Simulation summary

1. a-SiO₂ (4.1 OH/nm²), reaction [CH3O3S]* + HfCp(NMe2)3 → NMe2* + [CH3O3S]Hf(C5H5)(NMe2)2 (HfCp(NMe2)3 = (cyclopentadienyl)tris(dimethylamido)hafnium) at a full inhibitor layer of methanesulfonic acid (bound by MeSO3H + OH* → CH3SO3* + H2O; 3.4 per nm²), 1.45 nm² periodic slab, gas held at 10 Pa: transition-state theory on ωB97M-V//r2SCAN+rVV10 (remark: not checked against measurements; an unconfirmed saddle; one patch of a glass that a learned potential made; the slab has a lower form; with estimated vibrations) activation energy for reaction out of the adsorbed state from the Arrhenius equation at 250 °C 1.25 eV, log10(k/s⁻¹) from the adsorbed state at 250 °C -1.8, log10(k_−1/s⁻¹) for the reverse step at 250 °C -5.8, base-10 logarithm of the reactive sticking coefficient, 250 °C -13.8
2. wurtzite CoO(0001) with 5.7 bridging OH per nm² (a model of cobalt's native oxide), reaction Ru(tmm)(CO)3 → C7H5O3Ru* + H* (by C-H scission, and then H2O leaves to the gas, taking the surface's OH with it; Ru(tmm)(CO)3 = tricarbonyl(trimethylenemethane)ruthenium), 1.40 nm² cell, gas at 10 Pa: transition-state theory on rev-vdW-DF2//r2SCAN+rVV10 (remark: this method missed its lab check on sticking probabilities; a lower path may exist; this method nearly closes the oxide's gap; with estimated vibrations) activation energy for reaction out of the adsorbed state from the Arrhenius equation at 250 °C 0.69 eV, log10(k/s⁻¹) from the adsorbed state at 250 °C 5.8, log10(k_−1/s⁻¹) for the reverse step at 250 °C 8.5, base-10 logarithm of the reactive sticking coefficient, 250 °C -9.9
3. bare (0001) face of ruthenium, reaction HfCl4 → HfCl3* + Cl* at a full inhibitor layer of pyridine (bound by pyridine → pyridine*; 2.5 per nm²), less one molecule per cell,, 1.57 nm² periodic slab, gas held at 10 Pa: transition-state theory on rev-vdW-DF2//r2SCAN+rVV10 (remark: not checked against measurements; an unconfirmed saddle; the inhibitors move aside, over an unknown barrier; with estimated vibrations) activation energy for reaction out of the adsorbed state from the Arrhenius equation at 250 °C 0.84 eV, log10(k/s⁻¹) from the adsorbed state at 250 °C 5.0, log10(k_−1/s⁻¹) for the reverse step at 250 °C 4.7, base-10 logarithm of the per-site forward rate in s⁻¹ at 250 °C, assuming no reverse reaction 4.1
4. bare (111) face of copper, reaction SiH3(NiPr2) → SiH2(NiPr2)* + H* (SiH3(NiPr2) = (diisopropylamino)silane) at a full inhibitor layer of butanethiol (bound by BuSH → C4H9S* + ½ H2; 6.1 per nm²), 1.48 nm² periodic slab, gas held at 10 Pa: transition-state theory on r2SCAN+rVV10 (remark: not checked against measurements; a surface atom is drawn up, over an unknown barrier; from a constrained structure, not a true saddle; with estimated vibrations) activation energy for reaction out of the adsorbed state from the Arrhenius equation at 250 °C 3.56 eV, log10 of the first-order pre-exponential factor for reaction of the adsorbed species in s⁻¹ at 250 °C 12.4, log10(k/s⁻¹) from the adsorbed state at 250 °C -21.9, base-10 logarithm of the reactive sticking coefficient, 250 °C -37.2